First-principles data

Crystal & Symmetry & Functional & Magnetization M [μ_B/atom] \\
\hline
K2RbErI6 & R3 & HSE06 hybrid DFT & 0.3 \\